Calculations on the reaction Ga(TMEDA)* + 3 F* → Ga vacancy + GaF3(TMEDA)(g) (TMEDA = tetramethylethylenediamine) at a top Ga atom (originally bonded to 6 F) on hexacoordinate site on the (01-12) face of GaF3 (2.01 nm^2 surface supercell) with HSE06-D3(BJ)//r²SCAN+rVV10 (remark: not checked against measurements) yield a desorption energy of the volatile etch product of 4.91 eV.
Calculations on the reaction Zr(HCOO)4* → Zr(HCOO)4(g) at the added Zr atom (originally bonded to 6 F) on β-ZrF4(100) with one ZrF4 adunit (1.54 nm^2 surface supercell) with HSE06-D3(BJ)//r²SCAN+rVV10 (remark: not checked against measurements) yield a desorption energy of the volatile etch product of 3.36 eV.
With HSE06-D3(BJ)//r²SCAN+rVV10, we obtain for the reaction Zr(OH)3* + F* → Zr vacancy + ZrF(OH)3(g) at a top Zr atom (originally bonded to 6 F; already out on the surface, 6.4 Å from its lattice site) on fluorinated (-111) surface of monoclinic ZrO2 with 18.0 F atoms per nm² (1.33 nm² cell of a rebuilt version of the surface) (remark: not checked against measurements; a state may be metastable; includes a rearrangement of the surface; the surface has many rebuilt forms, and lower ones may exist; the surface is metastable, as it has a lower form) a desorption energy of the volatile etch product of 3.36 eV.
With rev-vdW-DF2//r²SCAN+rVV10, we obtain for the reaction Zr(CF3COO)* + 3 F* → ZrF3(CF3COO)(g) at the added Zr atom (originally bonded to 6 F) on β-ZrF4(100) with one ZrF4 adunit (1.54 nm^2 surface supercell) (remark: not checked against measurements) a desorption energy of the volatile etch product of 1.97 eV.